Calculated properties

vdW-DF predicts that Mg9Zn2CdO12 in C2/m (remark: doubtful: it includes the strain energy of another functional's geometry) has an alloy formation enthalpy from the R-3m parent compounds Mg3ZnO4 and Mg3CdO4 of 10.22 meV atom⁻¹.